(2×2)-O_hcp/Ru(0001) at θ_O = 0.25, surface Ru atom (bonded to 9 Ru, and to N of the adsorbate; 1.2 Å below the adsorbate-free surface's top heavy atom) beside reacted NF3 (split into FN (on Ru) and 2 × F (on Ru)), adsorption density 0.99 nm⁻² / r2SCAN ΔSCF on r2SCAN+rVV10 geometries (remark: its lab check passed, but had no case like this; other products may be lower) / Ru 3d5/2 core-level binding energy (CLBE, Fermi-level reference, aligned to one measured peak): 279.67 eV / Ru 3d5/2 binding energy shift relative to the substrate peak: -0.33 eV / Ru 3d5/2 initial-state shift vs. the substrate line: -0.26 eV / final-state contribution to the Ru 3d5/2 core-level shift relative to the substrate peak: -0.07 eV